DFT results

| formula | symmetry | case | functional | remark | result |
|---|---|---|---|---|---|
| Co2GeO4 | R-3m | at 600 K | r²SCAN+U | - | phononic part of the thermal conductivity 10 W/(m·K); isotopically pure κph 10 W/(m·K); κ_lat (grain size 100 nm) 6.8 W/(m·K); phonon thermal diffusivity Dph 2.8 mm²/s; constant-volume heat capacity 3.71 MJ/(m³ K); heat-capacity-weighted phonon–phonon linewidth in per cent of frequency 3.1 |
| Sm4Si2O7S3 | I41/amd | - | r2SCAN meta-GGA | - | rms thermal displacement of Sm atoms parallel to c at 298 K 0.071 angstrom; u_rms,⊥c(Sm, 298 K) 0.081 angstrom; rms thermal displacement of Si atoms parallel to c at 298 K 0.071 angstrom; u_rms,⊥c(Si, 298 K) 0.063 angstrom; rms thermal displacement of O atoms parallel to c at 298 K 0.082 angstrom; u_rms,⊥c(O, 298 K) 0.093 angstrom |
| Ca2GeS3 | Immm | - | r²SCAN with spin–orbit coupling | - | σ/τ at zero doping and T = 900 K 0.00064 ×10¹⁸ per Ω m s |
| cubic ordered W0.875Mo0.125 | Im-3m, cubic | at 300 K | r2SCAN meta-GGA | metallic, and in good metals electrons carry most of the heat; the lattice part leaves out scattering by electrons, so may be too high | electronic part of the thermal conductivity at room temperature derived from the electrical resistivity via the W–F law 140 W/(m·K); phononic part of the thermal conductivity 65 W/(m·K); isotopically pure κph 79 W/(m·K); κ_lat (grain size 100 nm) 29 W/(m·K); phonon thermal diffusivity Dph 26 mm²/s; constant-volume heat capacity 2.46 MJ/(m³ K); heat-capacity-weighted phonon–phonon linewidth in per cent of frequency 0.089 |
| rhombohedral Cs3Tl2Cl9 (cesium nonachlorodithallate(III)) | R-3c, rhombohedral | - | r²SCAN+rVV10 | - | rms thermal displacement of Cs atoms parallel to c at 298 K 0.173 angstrom; u_rms,⊥c(Cs, 298 K) 0.163 angstrom; rms thermal displacement of Tl atoms parallel to c at 298 K 0.144 angstrom; u_rms,⊥c(Tl, 298 K) 0.138 angstrom; rms thermal displacement of Cl atoms parallel to c at 298 K 0.170 angstrom; u_rms,⊥c(Cl, 298 K) 0.161 angstrom |
| gamma-indium(III) selenide | P61, hexagonal | hole transport | r²SCAN with spin–orbit coupling | - | absolute Seebeck coefficient S(T = 300 K) at doping level N = 1e+18 cm⁻³ 540 μV/K; absolute Seebeck coefficient S(T = 300 K) at doping level N = 1e+19 cm⁻³ 346 μV/K; absolute Seebeck coefficient S(T = 300 K) at doping level N = 1e+20 cm⁻³ 176 μV/K; absolute Seebeck coefficient S(T = 300 K) at doping level N = 1e+21 cm⁻³ 63 μV/K |
| tetragonal Fe2GeO4 (iron orthogermanate) | I41/a, tetragonal | - | r²SCAN+U | - | specific heat capacity at constant volume cV (T = 298 K) 0.540 J/(g K) |
| orthorhombic LaSb3O9 | Cmcm, orthorhombic | electrons in the conduction band | r²SCAN with spin–orbit coupling | - | absolute Seebeck coefficient S(T = 900 K) at doping level N = 1e+18 cm⁻³ -513 μV/K; absolute Seebeck coefficient S(T = 900 K) at doping level N = 1e+19 cm⁻³ -317 μV/K; absolute Seebeck coefficient S(T = 900 K) at doping level N = 1e+20 cm⁻³ -140 μV/K |
| monoclinic KNO2 (potassium nitrite) | P21/c, monoclinic | - | r2SCAN meta-GGA | - | vibrational free energy at 50 K 70 meV atom⁻¹; vibrational free energy at 100 K 65 meV atom⁻¹; vibrational free energy at 200 K 45 meV atom⁻¹; vibrational free energy at 298 K 17 meV atom⁻¹; vibrational free energy at 600 K -107 meV atom⁻¹; vibrational free energy at 1000 K -323 meV atom⁻¹ |
| Ba3Co10O17 | R-3m | - | r²SCAN+U | - | mean on-site interatomic force constant (IFC) for Ba 92 N/m; mean on-site interatomic force constant (IFC) for Co 355 N/m; mean on-site interatomic force constant (IFC) for O 192 N/m |
| tetragonal BaNd2ZnO5 | I4/mcm, tetragonal | at 300 K | r2SCAN meta-GGA | - | frequency below which phonons contribute 50% of κL in 100 nm grains 72 cm-1; frequency below which phonons contribute 90% of κL in 100 nm grains 244 cm-1 |
| MnPtGeO6 | P-31c | at 600 K | r²SCAN+U | - | cutoff frequency for 50% of the phonon heat transport 94 cm-1; cutoff frequency for 90% of the phonon heat transport 265 cm-1 |
| double perovskite La2MgPtO6 | - | - | r2SCAN meta-GGA | - | slope of ω(P) for the highest-energy phonon 7.2 cm-1/GPa; Grueneisen coefficient of the highest-lying vibrational mode 1.68; minimum mode Grüneisen parameter γ_min (ω ≥ 50 cm-1) -1.37; bulk modulus of elasticity 156 GPa |
| CdAlSbSe | R3m | at 300 K | r²SCAN+rVV10 | - | cubic force at classical thermal amplitudes (% of harmonic) 19; percent of heat-carrying phonon scattering due to four-phonon processes 20; off-diagonal contribution to lattice thermal conductivity in percent 1 |
| orthorhombic KSr4(BO3)3 | Ama2, orthorhombic | - | r2SCAN meta-GGA | signs depend on the cell's orientation | piezoelectric charge coefficient d15 0.7 pC/N; piezoelectric charge coefficient d24 -3.3 pC/N; piezoelectric charge coefficient d31 -0.9 pC/N; piezoelectric charge coefficient d32 0.1 pC/N; piezoelectric charge coefficient d33 1.2 pC/N |
| cubic NiPt(CN)6 (nickel hexacyanoplatinate) | Fm-3m, cubic | at 300 K | r2SCAN meta-GGA | - | frequency below which phonons contribute 50% of κL in 100 nm grains 70 cm-1; frequency below which phonons contribute 90% of κL in 100 nm grains 172 cm-1 |